Computed values

Si0.5Ge0.5(100) (2×1) reconstruction with one F on each atom of the dimers, etch step (*GeF)(*Si)2SiF + F(g) → (*Si)2SiF2 + *GeF• (F• breaking the Si-Ge dimer bond, from the Si side), initial-state d(Si–F) = 1.59 Å, d(Si–Si) = 2.35, 2.36 Å, d(Si–Ge) = 2.47 Å, 1.22 nm² surface cell | r2SCAN+rVV10 (remark: one random arrangement of the alloy) | new Si–F bond length in the product 1.60 Å
quartz-type germania, missing O atom, μ_tot(q = +1) = 1 μB, μ_tot(q = 0) = 0 μB, q = +1 in a metastable atomic configuration | DD-r2SCAN (remark: one charge is never the lowest (negative U)) | mass-weighted structural difference ΔQ = (Σ m_i ΔR_i²)^½ between charge states +1 and 0 4.69 amu^½ Å | maximum ionic displacement between the +1 and 0 charge states 0.35 Å
bare β-Mo2N(001), ordered monolayer of the amine C18H39N (R-NH2 → RNH2*, R = octadecyl), molecular coverage 3.69 nm⁻², 2 per periodic cell | rev-vdW-DF2 (remark: not checked against measurements; r2SCAN+rVV10's magnetism here may be an artefact) | Φ_bare 4.13 eV
a-InGaZnO (In:Ga:Zn = 1:3:2), O atom (neighbours Ga at 1.84 Å (which has 4 O), Zn at 1.90 Å (4 O), Zn at 1.91 Å (4 O); 3.25 Å from the defect) at an O vacancy (charge 0; the missing O was bonded to 2 In and 1 Ga; nearest metals In at 1.3 Å, In at 1.8 Å, Ga at 2.9 Å, Zn at 3.3 Å and Zn at 3.5 Å), spectrum broadened by 1 eV, photon energies calibrated using the experimental ZnO peak | r2SCAN with a full core hole (remark: not checked against measurements; a learned potential made the glass) | peak absorption cross section at the oxygen K edge (1st peak out of 3) 1.23 Mb | oxygen K-edge photoabsorption cross section at peak 2 of 3 0.86 Mb | O K-edge XANES peak cross-section (peak 3 of 3) 0.48 Mb
the gas-phase protolysis AlH(CH3)2 + CH3SH → Al(CH3S)(CH3)2 + H2 | r2SCAN-D4//ωB97X-D3(BJ) (remark: the same calculation in ωB97M-V missed its lab check on activation energies) | activation enthalpy ΔH‡ at 298 K for the singlet pathway from isolated reactants -34.3 kJ mol⁻¹
a-InGaZnO (In:Ga:Zn = 1:3:6), O atom (bonded to 1 In, 2 Ga and 1 Zn; to 1 In, 1 Ga and 2 Zn without the defect; 3.83 Å from the defect) at interstitial H (charge -1; as a hydroxyl; nearest metals Zn at 2.3 Å, Zn at 2.3 Å, Zn at 2.6 Å, Zn at 2.7 Å and In at 2.8 Å) | DFT (r2SCAN) (remark: such values missed their lab check; a learned potential made the glass; metals trap two of the electrons, and in HSE06 such forms are almost never as stable as charge +1) | ¹⁷O quadrupolar coupling constant C_Q -2.87 MHz | asymmetry parameter of the nuclear quadrupole interaction 0.82
amorphous SiO2 surface model (OH coverage = 4.1 nm⁻²), band of the O-H stretch of weakly hydrogen-bonded OH bonded to Si (one mode per cell) at the reacting site after the step O-H* + SiH3(NiPr2) → O-SiH3* + HNiPr2, computational cell 1.5 nm² in area | r2SCAN+rVV10 (remark: such values missed their lab check in r2SCAN+rVV10; one small patch, and a learned potential made the glass; the product may have lower forms) | wave number (harmonic) 3753 1/cm | harmonic band position after H → D exchange 2734 1/cm
HZO in Pc, No. 7, complex formed by La replacing Zr and Al replacing Hf, polar orthorhombic phase, Hf and Zr in alternate (001) planes, charge -1, spin 1/2, about C1 symmetry, nucleus: O with 1 Hf at 2.11 Å, 1 O at 2.11 Å and 2 Zr at 2.14 to 2.18 Å, 2.11 Å from the atom with the most spin | r2SCAN on HSE06 geometries (remark: this charge is never the stable one; in a test radical the isotropic part was over 25% off the all-electron value) | isotropic ¹⁷O HFCC -92.2 MHz | A_dip(¹⁷O) (A∥ = A_iso + 2A_dip) -73.8 MHz
boron-doped anatase TiO2 (12 f.u. cell, 3 Ti → B, 1 additional B inserted interstitially), most stable configuration found, fully relaxed cell, P1 symmetry, ideal anatase axes with a ≤ b | DFT (LDA) (remark: not checked against measurements) | cell parameter a 3.715 Å | lattice parameter b 3.753 Å | c 9.692 Å | unit-cell volume per formula unit (V/Z) 33.77 Å^3 | max(abs(α − 90°), abs(β − 90°), abs(γ − 90°)) 1.3 deg
molybdenum in Im-3m, No. 229, substitutional Be | DFT (r2SCAN) | Bader charge on Be 0.71 e | μ(Be) 0 μB | Ω_rel -5.2 Å^3 | d_min(Be-Mo) 2.73 Å
amorphous ZrF4, reaction Zr(hfac)4* → Zr vacancy + Zr(hfac)4(g) at a top Zr atom (originally bonded to 6 F), 1.39 nm² cell | HSE06-D3(BJ)//r2SCAN+rVV10 (remark: not checked against measurements; a state may be metastable; crowded by its periodic images; one site of one small amorphous model) | energy to desorb the etch product 0.96 eV
rutile TiO2 in P42/mnm, Os on Ti's site, net spin 1 μB at charge +3 and 2 μB at charge +2 | DD-r2SCAN + one-dimensional multiphonon theory with HSE06 coupling (remark: depends on the cell's size; the host also self-traps holes; depends on where the coupling is taken; such values missed their lab check badly, and real capture can be far faster) | direct multiphonon-emission cross section for valence-band hole capture at 300 K, q = +2 7.8e-16 cm²
Al7BN8 in Cm, No. 8, interstitial Mn, chemically ordered alloy | DD-RSH-CAM (remark: a lower state may be missing; this method missed its lab check on levels) | E_ZPL (hole capture, initial charge +1) 3.24 eV | Franck–Condon shift for hole capture at charge +1 2.15 eV | mean phonon energy ħω for hole capture at q = +1 74 meV | ΔE_b (classical, nonradiative hole capture, q = +1) 0.14 eV | PL peak position for radiative hole capture by the +1 charge state 1.09 eV | luminescence band width at 300 K for capture of a hole by the defect with charge +1 0.99 eV
Mo(CO)5 adsorbed on the Si-terminated Mo5Si3(110) surface | rev-vdW-DF2 (remark: a ligand is bound by another atom than usual) | Bader charge on the adsorbate (net) -0.60 e | change in work function due to adsorption of one adsorbate per 1.68 nm² 0.10 eV | ω_max of the adsorbate (harmonic) 2026 1/cm
CCCHCHCO* dissociation to CCHCHCC* + O* at the (100) surface of iridium | r2SCAN+rVV10//rev-vdW-DF2 (remark: not checked against measurements) | energy change of the surface reaction, each species adsorbed on its own 0.10 eV
the fifth transition state in the aqueous cleavage of the Si-N bond of Si(NH2)F2-NHSiH3 (a cluster model of silicon nitride) by H2F3⁻, 3 further explicit waters, etchant at 1 mol/L, associative path; at this point: Si-N breaks | B3LYP-D4/C-PCM | d(Si–N) for the bond to the leaving group 3.163 Å | absolute value of the imaginary frequency 62 1/cm
alpha-aluminum oxide in R-3c, No. 167, complex formed by Zn replacing Al and Ga replacing Al, charge 0, spin 1/2, about C1 symmetry, nucleus: Al with 6 O at 1.85 to 1.96 Å, 1.92 Å from the atom with the most spin | DD-PBE0 on HSE06 geometries (remark: HSE06, which gave the structure, may spread the hole too far) | ²⁷Al C_Q 4.13 MHz | site spin magnetisation (Voronoi-cell integration) -0.005 electrons
monoclinic arsenic selenide in P21/c, No. 14, interstitial Cr | hybrid DFT (HSE06) (remark: a lower state may be missing; a further charge may be stable; this method missed its lab check) | most positive stable charge 2 e | lower end of the stable charge-state range -2 e
product complex for the gas-phase ligand-exchange reaction Nb(CH3)3Cl2 + BH3 → NbH(CH3)2Cl2 + BH2CH3, multiplicity = 1 | ωB97M-V//ωB97X-D3(BJ) (remark: not checked against measurements) | relative enthalpy at 298 K (vs. separated reactants) -144.6 kJ mol⁻¹
a-InGaZnO (In:Ga:Zn = 5:1:6), O atom (bonded to 2 In and 2 Zn; 3.50 Å from the defect) at interstitial H (charge -1; as a hydroxyl; nearest metals Zn at 2.5 Å, Zn at 2.6 Å, Ga at 2.6 Å, Zn at 2.7 Å and Zn at 3.0 Å) | DFT (r2SCAN) (remark: not checked against measurements; a learned potential made the glass; it may ionize in a larger cell; metals trap two of the electrons, and in HSE06 such forms are almost never as stable as charge +1; includes a lasting rearrangement of the glass; without the cell's charged background, about 0.2 eV higher per unit of positive charge; with the core hole its sign may differ) | O 1s XPS binding energy shift (initial-state approximation) referenced to the mean of all O sites in the defect-free film -0.08 eV | defect-induced initial-state shift in the O 1s binding energy of the same atom 0.08 eV
Si(111) with an on-top Cl monolayer (one per top Si) in which F replaces Cl at an areal density of 5.2 nm⁻², recoil ejection of SiF from the surface, entire SiF fragment knocked perpendicularly away from the surface, initially held by 3 Si–Si bonds with its Si atom 2.06 Å lower than the highest atom, lateral cell area 1.15 nm², 0 K | DFT (r2SCAN) | ⟨d(Si-Si)⟩ to the surface before the kick 2.35 Å | Si–F distance inside the group before the recoil kick 1.61 Å | net Bader (AIM) charge on the group in the pre-recoil state -0.09 e
reactant-complex minimum on the gas-phase potential energy surface for the silylation CuI + SiH2Cl2 → Cu(SiHCl2) + HI, multiplicity = 1 | ωB97X-D3(BJ) | entropy relative to the separated reactants at 298 K and 1 bar -135.5 J/(mol K) | r_Cu–Cl (extra reactant–reactant bond) 2.24 Å | Cu–Cl Mayer BO (additional inter-reactant bond) 0.48 | sum of Hirshfeld charges on the atoms of the first reactant -0.15 e
S added to a Ga dangling bond backed by two As and one O, near the interface between Al2O3 and the cation-terminated (001) face of In0.5Ga0.5As, 0.4 Å into In0.5Ga0.5As from interface 1 (cation-terminated top (001) face of In0.5Ga0.5As, in contact with Al2O3) | hybrid DFT (HSE06) (remark: one site in one model; the passivant also bonds to other atoms) | total spin magnetisation in charge state +1 0.00 μB | shortest interatomic distance from the S atom to a bonded neighbour, Ga, charge state +1 2.233 Å | atomic charge of S in the intrinsic atomic orbital basis, charge state +1 -0.28 e
β-gallium(III) oxide, complex formed by Zr replacing Ga and Be replacing Ga, charge +1, spin 1/2, on the Ga site with 4 O at a mean 1.84 Å and the Ga site with 6 O at a mean 2.00 Å, about C1 symmetry, nucleus: O with 1 Be at 1.87 Å and 2 Ga at 2.11 Å, with the most spin | DD-PBE0 on HSE06 geometries | isotropic ¹⁷O HFCC -54.1 MHz | A_dip(¹⁷O) (A∥ = A_iso + 2A_dip) -134 MHz | ¹⁷O C_Q -14.4 MHz | site spin magnetisation (Voronoi-cell integration) 0.921 electrons
the reaction Cu(P(CH3)3)(acac)(g) + 11/2 O3(g) → Cu(s) + CH3C(O)CHO(g) + P(CH3)3(g) + 2 CO2(g) + 11/2 O2(g) + 3/2 H2O(g), acac: acetylacetonate | ωB97M(2) with measured sublimation enthalpies (remark: the same calculation in ωB97M-V missed its lab check) | reaction enthalpy at 298 K -20.58 eV
a shorted capacitor of polar (Pca21) Hf0.5Zr0.5O2 (001) between Mo(110) electrodes, 8 cation planes thick, ordered alloy, bcc Mo strained to fit the film, abrupt single-domain model, polarization counted from cubic fluorite, with 1/2 O added and 1/2 H added for each outermost cation at its top interface, at the bottom electrode | r2SCAN+rVV10 (remark: this method missed its lab check; includes any change in the interface's bonding) | ferroelectric modulation of the electron barrier height (polarisation away from minus towards the electrode) 0.08 eV | λ_eff 0.007 Å
O vacancy with 2 N in place of 2 O beside it near the interface of amorphous Al2O3 on β-Ga2O3(-201), 1.1 Å from interface 1 on the β-Ga2O3 side | DFT (r2SCAN) (remark: one site in one model; a metastable level in HSE06; involves a charge at which two N have bonded as N2 or its anion; the defect moves or rebonds away from this site; includes a wider rearrangement of the stack; the same calculation in HSE06 missed its lab check) | E(+6/+5) − E_V(β-Ga2O3) 1.03 eV | E(+5/+4) − E_V(β-Ga2O3) 0.77 eV | E(+4/+3) − E_V(β-Ga2O3) 1.16 eV
elementary step AlCl3* → AlCl2* + Cl* on IrAl(110) (Al/Ir termination) precovered with 7.8 Cl nm⁻², slab area 1.02 × 10⁻¹⁴ cm² per cell | harmonic transition-state theory on rev-vdW-DF2 (remark: this method missed its lab check on clean surfaces' barriers; the layer rearranges into a higher form than its reference, and a lower one may exist; only an estimate, as no saddle converged; may be too fast, as any rise to the separated fragments isn't counted) | log10 of the unblocked reaction probability per gas-surface encounter at 300 °C (no blocking by the layer) -15.9
amorphous Ga-Zn oxide (Ga:Zn = 1:5), Ga atom (bonded to 4 O; 2.92 Å from the defect) at interstitial H (charge +1; as a hydroxyl; nearest metals Zn at 2.3 Å, Zn at 2.3 Å, Zn at 2.4 Å, Zn at 2.6 Å and Zn at 2.9 Å) | HSE06 on r2SCAN geometries (remark: such values missed their lab check; a learned potential made the glass) | ⁷¹Ga quadrupolar coupling constant C_Q 15.8 MHz
interstitial boron at the coincidence-lattice interface between Si-terminated CoSi2(111) and Si-terminated 3C-SiC(111), one impurity atom per 1.10 nm², near-coincidence match of 9:13 surface cells, in-plane rotation 13.9°, misfit accommodated by straining SiC 1.5% and 1.5% | DFT (PBEsol) (remark: not checked against measurements; an idealized interface, with no sites tried inside the SiC; it's nearly two separate defects in one place) | segregation energy from its most stable form, which pushes one Co off its site into an interstice, in bulk CoSi2 (negative if bound) (most stable site) -1.15 eV
Au in Fm-3m, Zn on Au's site at the 1/2⟨110⟩ 60° dislocation, Burgers vector 1/2⟨110⟩, line along ⟨110⟩, glide plane (111), one defect per 8.7 Å of line | DFT (PBEsol) | d_NN(Zn) at the dislocation core 2.68 Å | Loewdin partial charge of the zinc atom at the dislocation core 0.85 e | core-centre distance of the minimum-energy site 3.5 Å | ΔV/V (Voronoi) of its most favorable site in the clean core -1.3 %
amorphous Ga-Zn oxide (Ga:Zn = 5:1), Zn atom (with a share of the trapped electrons; neighbours O at 1.93, 2.03 and 2.07 Å; nearest metal Ga at 2.48 Å; 1.55 Å from the defect) at an O vacancy holding one H (charge -1; as H on metal; the missing O was bonded to 2 Ga and 2 Zn; nearest metals Zn at 1.6 Å, Ga at 1.8 Å, Ga at 2.1 Å, Zn at 2.2 Å and Ga at 3.2 Å) | HSE06 on r2SCAN geometries (remark: such values missed their lab check; a learned potential made the glass; metals trap two of the electrons) | electric quadrupole interaction constant C_Q(⁶⁷Zn) -22.0 MHz | asymmetry parameter of the nuclear quadrupole interaction 0.79